Calculated properties

r2SCAN+U predicts that B$_{2}$CoCuO$_{5}$ [P$\bar{1}$, #2] has a maximum on-site magnetic moment of 2.57 Bohr magnetons, a μ_0M_s of 0.00 T and an energetic preference for ferromagnetism over the lowest-lying alternative ordering of -12 meV per magnetic atom.
r2SCAN+U gives Cu2(BO3)(NO3) [C2] a maximum on-site magnetic moment of 0.69 Bohr magnetons, a μ_0M_s of 0.00 T and an energetic preference for ferromagnetism over the lowest-lying alternative ordering of -13 meV per magnetic atom.
r2SCAN gives Mn$_{8}$Si [P2$_{1}$/m, #11] a maximum on-site magnetic moment of 3.62 Bohr magnetons, a μ_0M_s of 0.12 T and an unsigned degree of spin polarisation at E$_{F}$ of 29 %.
r2SCAN+U+rVV10 predicts that Zn2MnSnO6 [P-31c] has a maximum on-site magnetic moment of 2.60 Bohr magnetons, a μ_0M_s of 0.00 T and an energetic preference for ferromagnetism over the lowest-lying alternative ordering of -3 meV per magnetic atom.
r2SCAN+U gives Mo$_{2}$O$_{3}$ [P6$_{3}$/mcm, #193] a maximum on-site magnetic moment of 1.63 Bohr magnetons, a μ_0M_s of 0.00 T and an energetic preference for ferromagnetism over the lowest-lying alternative ordering of -444.3 meV per magnetic atom.
HSE06 predicts that NaLaRe2O6 [Pmc21] has a maximum on-site magnetic moment of 1.21 Bohr magnetons, a μ_0M_s of 0.00 T and an energetic preference for ferromagnetism over the lowest-lying alternative ordering of -364 meV per magnetic atom.
r2SCAN gives Co$_{2}$FeHf$_{3}$N [P4mm, #99] (remark: the magnetic order is undecided) a maximum on-site magnetic moment of 1.95 Bohr magnetons, a μ_0M_s of 0.00 T and an unsigned degree of spin polarisation at E$_{F}$ of 0.00 %.
r2SCAN+rVV10 gives Mn$_{2}$Te$_{5}$Y$_{2}$ [R$\bar{3}$m, #166] a maximum on-site magnetic moment of 4.24 Bohr magnetons, a μ_0M_s of 0.00 T and an energetic preference for ferromagnetism over the lowest-lying alternative ordering of -271 meV per magnetic atom.